With r2SCAN+U+rVV10, we obtain for FePdBr5 in C2/c an electron mass within layers of 0.74 m_e, an electron density of states mass of 2.5 m_e, an effective density of conduction states at 300 K of 9.7e+19 per cm³, a distance to the next conduction band of its spin of 0.03 eV, a hole mass of 2.3 m_e and a hole mass within layers of 3.7 m_e.

Calculations on SnP₂Se₃S₃ in R3 with r2SCAN+rVV10 yield a mean Bader basin volume (Sn) of 16.5 Å³, a mean Bader basin volume (P) of 13.1 Å³, a mean Bader basin volume (Se) of 30.1 Å³ and a mean Bader basin volume (S) of 29.1 Å³.

Calculations on MoTa₇ in Cmmm with DFT (r2SCAN) yield a plasma frequency of 7.10 eV, a rms Fermi velocity of 5.63 ×10⁵ m/s, a resistivity times mean free path of 5.73 ×10⁻¹⁶ Ω m², a lowest plasma frequency of 6.34 eV, a highest plasma frequency of 7.57 eV and a resistivity times mean free path along best axis of 4.81 ×10⁻¹⁶ Ω m².

Calculations on In₆RuMg₁₂ in R3̄ with DFT (r2SCAN) yield a mean Bader charge (Mg) of 1.30 e, a mean Bader charge (Ru) of -2.91 e and a mean Bader charge (In) of -2.11 e.

With DFT (r2SCAN), we obtain for the 119Sn Mössbauer parameters of SnZnLa₃ in C2/m an isomer shift against CaSnO3 or SnO2 (Sn) of 1.92 mm/s, a quadrupole splitting (Sn) of -0.73 mm/s, a field gradient Vzz (Sn) of 8.78 ×10²¹ V/m² and a field gradient's asymmetry (Sn) of 0.01.

With hybrid DFT (HSE06), we obtain for InZnF₃ in Pm3̄m a calculated least direct gap of 3.95 eV and a calculated band gap with spin-orbit coupling of 3.57 eV.

With r2SCAN + SOC, we obtain for IrTlCs₂Cl₆ in Fm3̄m a valence spin splitting of 0.00 meV, a valence spin splitting coefficient α of 0.00 eV Å, a conduction spin splitting of 0.00 meV and a conduction spin splitting coefficient α of 0.00 eV Å.

With DFT (r2SCAN), we obtain for IrLaAs in I4₁md a mean Bader basin volume (La) of 20.9 Å³, a mean Bader basin volume (Ir) of 24.6 Å³ and a mean Bader basin volume (As) of 21.0 Å³.

Calculations on Ir₂Ni₅Cr₂ in P1̄ with DFT (r2SCAN) yield an electrons per atom (filled shells, Cr 3d) of 5.0, a band centre from the Fermi level (filled shells, Cr 3d) of -2.34 eV, an electrons per atom (filled shells, Ni 3d) of 8.8, a band centre from the Fermi level (filled shells, Ni 3d) of -2.06 eV, an electrons per atom (filled shells, Ir 5d) of 8.0 and a band centre from the Fermi level (filled shells, Ir 5d) of -3.75 eV.

With DFT (r2SCAN), we obtain for Ru₇Ti₄Ge₆ in Im3̄m a states at the Fermi level of 0.10 per eV per atom.

With DFT (r2SCAN), we obtain for Zn₅La₂Ge₃ in Ibam a unscreened plasma energy of free electrons of 3.07 eV, a least unscreened plasma energy over polarisations of 2.35 eV, a lowest plasmon of 13.41 eV, a sunlight absorbed by an opaque piece of 41 %, a daylight through a 10 nm film of 19 % and a width of hyperbolic range of 0.00 eV.

With DFT (r2SCAN), we obtain for TaLi₂O₃ in Fddd a bulk over shear modulus of 1.67, a longitudinal sound speed of 5.57 km/s, a transverse sound speed of 3.21 km/s, a mean sound speed of 3.57 km/s, a Debye temperature of 501 K and a minimum lattice thermal conductivity of 1.5 W/(m K).

With DFT (r2SCAN), we obtain for Ga₂Pt₄Y₃ in C2/m a volume of 20.3 Å³ per atom.

Calculations on Bi₃Sc₄Sb in P2/c with r2SCAN+rVV10 yield an electrons per atom (filled shells, Sc 3d) of 1.8, a band centre from the Fermi level (filled shells, Sc 3d) of -2.15 eV, an electrons per atom (filled shells, Bi 6s) of 1.7, a band centre from the Fermi level (filled shells, Bi 6s) of -11.05 eV, an electrons per atom (filled shells, Bi 6p) of 4.0 and a band centre from the Fermi level (filled shells, Bi 6p) of -2.52 eV.

With DFT (r2SCAN), we obtain for Nb₅S₄ in I4/m a resistivity times mean free path along worst axis of 28.5 ×10⁻¹⁶ Ω m².

With hybrid DFT (HSE06), we obtain for Hg₃Rb₂Cl₈ in C2/m a calculated band gap of 4.15 eV.

Calculations on Fe₇Ti₄Ge₆ in Im3̄m with DFT (r2SCAN) yield an absorption of a small sphere in water (400 to 700 nm) of 12 μm²/μm³ and an absorption of a small sphere in water (700 to 1350 nm) of 4.8 μm²/μm³.

With DFT (r2SCAN), we obtain for the 121Sb Mössbauer parameters of Ga₂CaSb₂O₇ in R32 an isomer shift against InSb (Sb) of -2.27 mm/s, a quadrupole coupling (Sb) of 15.05 mm/s, a field gradient Vzz (Sb) of -34.3 ×10²¹ V/m² and a field gradient's asymmetry (Sb) of 0.00.

Calculations on Bi₂Ga₂Cs in I4/mmm with r2SCAN+rVV10 yield a states at the Fermi level per eV per atom of its element (Ga 4s) of 0.12, a states at the Fermi level per eV per atom of its element (Ga 4p) of 0.091, a states at the Fermi level per eV per atom of its element (Bi 6s) of 0.005 and a states at the Fermi level per eV per atom of its element (Bi 6p) of 0.095.

With DFT (r2SCAN), we obtain for Cu₂Ni₃ in R3̄m a resistivity times mean free path along worst axis of 8.00 ×10⁻¹⁶ Ω m² and a spin polarisation of current of 37 %.

With DFT (r2SCAN), we obtain for SrPdS₂O₈ in R3̄ a hole mass (in the ab plane) of 3.8 m_e and a hole mass (along c) of 32 m_e.

With r2SCAN+rVV10, we obtain for ThPb₃Na₂S₆ in C2/m an electrons per atom (filled shells, S 3p) of 4.8 and a band centre from the valence band top (filled shells, S 3p) of -2.08 eV.

Calculations on Au₄Mg₂Sr in I4/mmm with DFT (r2SCAN) yield a quadrupole coupling size (Mg) of 1.67 MHz and a highest NQR line (Mg) of 0.500 MHz.

Calculations on C12H8CdN8 in C2/c with r2SCAN+rVV10 yield an electron density of states mass of 11 m_e, an effective density of conduction states at 300 K of 9.5e+20 per cm³, a distance to the next conduction band of 0.06 eV, a hole mass of 6.7 m_e, a hole density of states mass of 7.5 m_e and an effective density of valence states at 300 K of 5.2e+20 per cm³.